r2SCAN+U+rVV10 predicts that CsTlMn2Cl6 [C2/c] has a largest sphere-integrated spin magnetic moment of 4.30 Bohr magnetons and an energy of the most stable non-altermagnetic spin configuration with respect to the most stable altermagnetic one of -0.2 meV per magnetic atom.

r²SCAN predicts that MnPd2Cu [I4/mmm] has a logarithmic volume derivative of the magnetic moment of 0.31 and a bulk modulus under hydrostatic loading of 154 GPa.